{"formula": "Eu3Ge2Si3", "sg": "P-62c, No. 190", "xc": "PBE+U", "average volume per atom [Å³/atom]": 25}
{"formula": "potassium hexachloroniobate(V)", "sg": "F-43m, No. 216", "xc": "PBE+D3(BJ)", "εs": 7}
{"formula": "lithium metagermanate", "sg": "Cmc21, No. 36", "xc": "PBE", "remark": "doubtful: it includes the strain energy of another functional's geometry", "ΔHf [eV per atom]": -1.9}
{"formula": "NiRu", "sg": "R-3m, No. 166", "case": "+1.5% (0001) biaxial strain, out-of-plane dimension fixed", "xc": "PBE", "average nearest-neighbour interatomic distance [angstrom]": 2.604, "minimum first-shell coordination distance d_min of Ru [angstrom]": 2.604, "maximum first-shell Ru–neighbour separation r_max [angstrom]": 2.659}
{"formula": "NiPtSi4", "sg": "R-3m, No. 166", "case": "P = 2.5 GPa", "xc": "r²SCAN", "density of states within about 0.2 eV of the Fermi energy [states/eV per atom]": 0.297}
{"formula": "NiPdFe2", "sg": "P3m1, No. 156", "xc": "EAM (force field)", "remark": "without LO-TO splitting", "highest Γ-point phonon frequency [cm-1]": 265}
{"formula": "ordered HfSi0.5Ge0.5", "sg": "Pmmm, No. 47", "case": "fixed Ti2SiGe cell", "xc": "PBE", "calculated band-gap energy [eV]": 0.0}
{"formula": "Ba", "sg": "Im-3m", "xc": "PBE", "elastic stiffness constant C44 [GPa]": 10.42, "ν_VRH": 0.233, "vL (polycrystal) [km s⁻¹]": 2.149, "aggregate shear-wave velocity VS [km s⁻¹]": 1.267, "Debye temperature ΘD from the average sound velocity [K]": 104.8, "observed": "C44 9.5 GPa (single crystal), Poisson's ratio 0.28 (bcc), longitudinal speed of sound 2080 m/s (295 K), transverse speed of sound 1160 m/s (W type (bcc)), Debye temperature 110 K (bcc)"}
{"formula": "ordered Mg0.5Zn0.5O", "sg": "Cm, No. 8", "case": "Cm-type order, 44% pairs of dissimilar atoms", "xc": "MACE-MPA-0 (machine-learned potential)", "energy per atom referenced to the Cm-ordered phase with 56% unlike pairs [meV/atom]": 3.371}
{"formula": "Ru2Cu3AgS6", "sg": "C2/m, No. 12", "xc": "WC", "density of states within about 0.4 eV of the Fermi energy [states/eV per atom]": 0.662}
{"formula": "W2S3Se", "sg": "P21/m", "xc": "r²SCAN+rVV10", "calculated smallest direct gap [eV]": 1.471}
{"formula": "ZrWS4", "case": "nanosheet, in-plane uniaxial ε = -0.5%, ⊥ shortest lattice translation", "xc": "PBE", "density of states within about 0.2 eV of the Fermi energy [states/eV per atom]": 0.592, "strain-induced change in total energy [meV/atom]": 0.294, "in-plane uniaxial stress (+ tensile, − compressive) [N/m]": -0.452}